Computed values

CaB₈O₁₅H₄ in P2₁ | r2SCAN meta-GGA | C44: 53.2 GPa | C55: 33.4 GPa | C66: 12.6 GPa | C15: -3.7 GPa | C25: -8.8 GPa | C35: -3.6 GPa
ZnGa3Al2 in P-1 | r2SCAN meta-GGA | C11: 65.2 GPa | C12: 72.5 GPa | C13: 49.1 GPa | C22: 109 GPa | C23: 56.9 GPa | C33: 70.5 GPa
Pa₃Sr₅O₁₂ in P6̄2m | r2SCAN meta-GGA | C11: 143 GPa | C12: 58.2 GPa | C13: 63.4 GPa | C33: 254 GPa | C44: 55.1 GPa
CuC5N2H5I in P-1 | r2SCAN+rVV10 | C11: 23.6 GPa | C12: 13.0 GPa | C13: 16.8 GPa | C22: 28.7 GPa | C23: 31.1 GPa | C33: 57.4 GPa
Al₄AgCa in Cmcm | r2SCAN meta-GGA | C44: 47.2 GPa | C55: 57.3 GPa | C66: 40.5 GPa
Ga₃Ir₂Ba₃ in Cmcm | r2SCAN meta-GGA | C44: 20.6 GPa | C55: 15.9 GPa | C66: 9.6 GPa
TiLaSiO₅ in C2/c | r2SCAN+U | C46: 27.0 GPa
W4B3 in C2/m | r2SCAN meta-GGA | C44: 208 GPa | C55: 192 GPa | C66: 184 GPa | C15: -40.9 GPa | C25: 24.1 GPa | C35: -11.4 GPa
AgCu₄Sr in Cmmm | r2SCAN meta-GGA | C44: 23.0 GPa | C55: 47.9 GPa | C66: 26.2 GPa
BiAgBaS₃ in P2₁/m | r2SCAN+rVV10 | C46: -1.5 GPa
C₆H₁₅NO₄ in C2 | r2SCAN+rVV10 (remark: elastically unstable) | C46: -3.0 GPa
Al₈Ir₂Ge in C2/m | r2SCAN meta-GGA | C46: 0.5 GPa
Y₂CaSrS₄ in P2/m | r2SCAN meta-GGA | C11: 140 GPa | C12: 36.9 GPa | C13: 51.8 GPa | C22: 139 GPa | C23: 51.6 GPa | C33: 125 GPa
BaFeRhO6 in P312 | r2SCAN+U | C11: 192 GPa | C12: 95.3 GPa | C13: 57.1 GPa | C33: 113 GPa | C44: 34.3 GPa | C15: -16.3 GPa
Pd₃AgS₄ in P4₂/m | r2SCAN meta-GGA | C16: -13.1 GPa
Mn₂WV₆ in C2/m | r2SCAN meta-GGA | C11: 365 GPa | C12: 147 GPa | C13: 180 GPa | C22: 401 GPa | C23: 163 GPa | C33: 352 GPa